DFT results

1. Hf4VTe4 (space group I4/m): PBEsol G-modulus 35 GPa, Young's modulus (Y) 93 GPa
2. Ba6Zn2MnHfMo2O18 (space group I4/mmm): r2SCAN G-modulus 75 GPa, Young's modulus (Y) 191 GPa
3. LiCrF6 (space group R-3): r²SCAN+U+rVV10 G-modulus 24 GPa, Young's modulus (Y) 55 GPa
4. MgZn3AlAsS4 (space group P1): r2SCAN G-modulus 32 GPa, Young's modulus (Y) 84 GPa
5. Ba7CoV6O21Cl4 (space group Cmcm, #63): r²SCAN+U G-modulus 25 GPa, Young's modulus (Y) 67 GPa
6. BaLu2Hf4S12 (space group C2/m, #12): r²SCAN+rVV10 G-modulus 25 GPa, Young's modulus (Y) 62 GPa
7. RaTe (space group Pm-3m, #221): r²SCAN+rVV10 G-modulus 19 GPa, Young's modulus (Y) 49 GPa
8. AgS3O10 (space group C2/c): r2SCAN G-modulus 9 GPa, Young's modulus (Y) 24 GPa
9. WONF (space group Pnma, #62): r²SCAN+rVV10 G-modulus 46 GPa, Young's modulus (Y) 110 GPa
10. PtTh2N2 (space group P-3m1, #164): r²SCAN+rVV10 G-modulus 51 GPa, Young's modulus (Y) 137 GPa
11. Fe2CoNiSb8 (space group P-1, #2): r2SCAN G-modulus 66 GPa, Young's modulus (Y) 161 GPa
12. TmTa2Pt15Sn2 (space group I4/mmm): r2SCAN G-modulus 87 GPa, Young's modulus (Y) 232 GPa